| Crystal | Space group | Case | Method | Vacuum work function [eV] |
|---|---|---|---|---|
| Rh4Y3Ge13 | Pm-3n, cubic | (110) surface plane | r²SCAN | 4.11 |
| Pt4CaSi2 | P42/mnm, tetragonal | (201) surface plane | r²SCAN | 4.31 |
| PdMgCa | Pnma, orthorhombic | (100) surface plane | r²SCAN | 2.66 |
| Sn6NiTm2 | Cmmm, orthorhombic | (130) surface plane, ISPIN = 1 | r²SCAN+rVV10 | 4.42 |